Computed values

compound & space group & functional & remark & onset of direct absorption at 1 per μm [eV] & theoretical onset above band gap [eV] & onset of direct absorption at 10 per μm [eV] & direct absorption at 589 nm [per μm] & efficiency of an ideal solar cell 0.5 μm thick by direct absorption [%] \\
\hline
LiEuP$_3$O$_9$ & P$\bar{1}$ & r²SCAN shifted to the HSE06 gap & - & 4.47 & 1.37 & 10.31 & 0.00 & 0.3 \\
P4O7S & P-1 & r²SCAN+rVV10 shifted to the HSE06 gap & - & 5.36 & 0.20 & 5.45 & 0.00 & 0.0 \\
Cs$_2$ReI$_2$Cl$_4$ & I4/mmm & r²SCAN+rVV10 shifted to the HSE06 gap & - & 2.92 & 0.11 & 2.96 & 0.00 & 4.9 \\
K$_3$Ni$_2$AsO$_6$ & C2/m & r²SCAN+U shifted to the HSE06 gap & - & 5.02 & 0.73 & 5.17 & 0.00 & 0.0 \\
Cs$_2$Mg(SeO$_3$)$_2$ & R$\bar{3}$m & r²SCAN shifted to the HSE06 gap & - & 6.02 & 0.02 & 6.03 & 0.00 & 0.0 \\
Rb$_3$Co(NO$_3$)Cl$_4$ & Pnma & r²SCAN+U shifted to the HSE06 gap & - & 5.10 & 0.26 & 5.22 & 0.00 & 0.0 \\
SrPbF$_4$ & P4/mmm & r²SCAN shifted to the HSE06 gap & - & 6.44 & 0.82 & 6.55 & 0.00 & 0.0 \\
K3VO2(SO4)2 & P21 & r²SCAN shifted to the HSE06 gap & - & 5.26 & 0.00 & 5.41 & 0.00 & 0.0 \\
Sr$_2$CrSbO$_6$ & P2$_1$/c & r²SCAN+U shifted to the HSE06 gap & - & 3.91 & 0.49 & 5.46 & 0.00 & 0.4 \\
Na$_6$CoS$_4$ & P6$_3$mc & r²SCAN shifted to the HSE06 gap & - & 3.31 & 0.06 & 3.49 & 0.00 & 2.2 \\
orthorhombic CsDyZnSe3 & Cmcm & r²SCAN+rVV10 shifted to the HSE06 gap & 4f levels left out & 3.15 & 0.15 & 3.73 & 0.00 & 2.8 \\
GaPaSnO6 & P-31c & r²SCAN shifted to the HSE06 gap & - & 4.89 & 0.18 & 5.59 & 0.00 & 0.0 \\
MnGeF$_4$ & C2/c & r²SCAN+U shifted to the HSE06 gap & - & 4.58 & 0.24 & 5.93 & 0.00 & 0.0 \\
Ca2BiTaO6 & R-3 & r²SCAN shifted to the HSE06 gap + spin-orbit coupling & - & 3.09 & 0.09 & 3.41 & 0.00 & 3.8 \\
PrMnGeO$_5$ & P$\bar{1}$ & r²SCAN+U shifted to the HSE06 gap & 4f levels left out & 3.23 & 0.24 & 4.17 & 0.00 & 2.1 \\
C$_{18}$H$_{10}$Cl$_2$N$_2$ & P2$_1$/c & r²SCAN+rVV10 shifted to the HSE06 gap & - & 2.91 & 0.06 & 2.95 & 0.00 & 5.5 \\
Rb$_3$Na$_2$NpO$_6$ & C2/m & r²SCAN shifted to the HSE06 gap & - & 3.42 & 0.12 & 4.39 & 0.00 & 0.8 \\
C$_{20}$H$_{20}$N$_{10}$NiO$_2$S$_4$ & P$\bar{1}$ & r²SCAN+rVV10 shifted to the HSE06 gap & - & 3.17 & 0.17 & 3.31 & 0.00 & 2.0 \\
Cs$_2$Cu(CO$_3$)$_2$ & C2/m & r²SCAN shifted to the HSE06 gap & - & 3.81 & 0.08 & 3.81 & 0.00 & 0.2 \\
Rb$_3$TlMn$_2$Br$_8$ & P$\bar{3}$m1 & r²SCAN+U+rVV10 shifted to the HSE06 gap & - & 4.49 & 0.05 & 4.51 & 0.00 & 0.0 \\
Ga$_3$Cm(BO$_3$)$_4$ & R32 & r²SCAN shifted to the HSE06 gap & - & 6.86 & 0.47 & 7.72 & 0.00 & 0.0 \\
Sr3Ga4O9 & P-1 & r²SCAN shifted to the HSE06 gap & - & 4.82 & 0.18 & 5.53 & 0.00 & 0.0 \\
SrHgO$_2$ & R$\bar{3}$m & r²SCAN shifted to the HSE06 gap & - & 4.38 & 0.40 & 4.57 & 0.00 & 0.0 \\
tavorite iron(III) sulfate fluoride & P$\bar{1}$ & r²SCAN+U shifted to the HSE06 gap & - & 3.84 & 0.05 & 3.96 & 0.00 & 0.2 \\
AgMg2InS4 & I-42m & r²SCAN shifted to the HSE06 gap & - & 2.85 & 0.03 & 3.90 & 0.00 & 6.2 \\
SrSeO4 & P21/c & r²SCAN shifted to the HSE06 gap & - & 6.68 & 0.71 & 7.01 & 0.00 & 0.0 \\
BaEuCl$_2$F$_2$ & P4mm & r²SCAN shifted to the HSE06 gap & - & 4.35 & 1.18 & 4.62 & 0.00 & 1.1 \\
C$_{10}$H$_{16}$Ga$_2$ & P2$_1$/c & r²SCAN+rVV10 shifted to the HSE06 gap & - & 4.68 & 0.24 & 4.94 & 0.00 & 0.0 \\
C$_{10}$H$_{12}$N$_4$O$_5$ & P$\bar{1}$ & r²SCAN+rVV10 shifted to the HSE06 gap & - & 5.61 & 0.01 & 5.65 & 0.00 & 0.0 \\
LiBaScCl6 & P-31c & r²SCAN+rVV10 shifted to the HSE06 gap & - & 5.76 & 0.02 & 5.81 & 0.00 & 0.0 \\
monoclinic ThI3Cl & C2/m & r²SCAN+rVV10 shifted to the HSE06 gap & - & 3.64 & 0.23 & 3.87 & 0.00 & 0.8 \\
Ba$_3$PoO$_6$ & P2$_1$/c & r²SCAN shifted to the HSE06 gap & - & 3.69 & 0.38 & 4.14 & 0.00 & 0.5 \\